Calculated properties

GGA-PBEsol run on Sn₂Ru (space group I4/mcm, no. 140), -1.6% [100] uniaxial strain finished: computed energy band gap = 0.00 eV
r²SCAN run on LuY₄P₅ (space group I4/m, no. 87), +2% equibiaxial strain in (001) finished: strain along the (001) plane normal = -0.584 %
r²SCAN run on In₂Au (space group Fm3̄m, no. 225), strained +5.4% in shear between [001] and [110] (remark: doubtful: the k-mesh, or the interpolation on it, may be too coarse) finished: N(E) within ~0.2 eV of E_F = 0.336 states/eV per atom, average electron speed at the Fermi level = 11.59 10⁵ m/s
r²SCAN run on InPt₄La₂Si₃ (space group P4̄m2, no. 115) finished: reflectivity at 589 nm = 46.50 %, real refractive index (589 nm) = 2.336, extinction coefficient k at 589 nm = 2.517, real refractive index (193 nm) = 1.886, extinction coefficient k at 193 nm = 2.016